Computed values

monoclinic Ca₂InGa₂Si₃O₁₂F (P2₁/m) | DFT (r2SCAN) | bulk modulus: 119 GPa
Ba3Ti3O8 (P-1) | r2SCAN+U | bulk modulus: 135 GPa
tetragonal ordered Ba₀.₅Sr₀.₅F₂ (P4/mmm) | DFT (r2SCAN) | bulk modulus: 67 GPa
orthorhombic Sm₂VO₅ (Pnma) | r2SCAN+U | bulk modulus: 135 GPa
triclinic K₄NaCaNi₆O₁₂ (P1) | r2SCAN+U | bulk modulus: 62 GPa
orthorhombic AlTiBO₅ (Pnnm) | r2SCAN+U | bulk modulus: 170 GPa
tetragonal Sc₃Pt₄Zn (P4/mmm) | DFT (r2SCAN) | bulk modulus: 159 GPa
orthorhombic Hf₂GeSiTe₂ (Pccm) | DFT (r2SCAN) | bulk modulus: 41 GPa
trigonal strontium disilicide (P3̄m1) | r2SCAN+rVV10 | bulk modulus: 62 GPa [lab value: SrSi2 (SrSi2 type, P4332): bulk modulus = 50.3 GPa]
monoclinic BaLaThCu₂AuBi₄ (Cc) | DFT (r2SCAN) | bulk modulus: 63 GPa
Li3MgPt2H12 (P-4m2) | DFT (r2SCAN) | bulk modulus: 44 GPa
cubic Sc₃O₄ (Pm3̄m) | DFT (r2SCAN) | bulk modulus: 195 GPa
tetragonal RbLaIn₄I₈ (I4̄) | r2SCAN+rVV10 | bulk modulus: 17 GPa
hexagonal Re₅Os₈Cu (P6̄m2) | DFT (r2SCAN) | bulk modulus: 378 GPa
monoclinic CsTl₂LaSeS₂ (P2₁/m) | r2SCAN+rVV10 | bulk modulus: 21 GPa
Li3Ba2AgTe4 (Pmc21) | DFT (r2SCAN) | bulk modulus: 32 GPa